First-principles data

Calculations on the reaction Nb(cyclo[CCHCHCHCH])(Cp)* → Nb(Cp)* + cyclo[CCHCHCHCH]* on Si-terminated NbSi2(10-12) with harmonic transition-state theory on rev-vdW-DF2 (remark: this method missed its lab check on barriers; the barrier may be far too high, as the path may not begin at the reactant's lowest pose) yield a log10 of the rate constant of the forward reaction in s⁻¹ at 200 °C of 6.3, a log10 of the rate constant of the forward reaction in s⁻¹ at 300 °C of 7.6 and a log10 of the rate constant of the forward reaction in s⁻¹ at 400 °C of 8.5.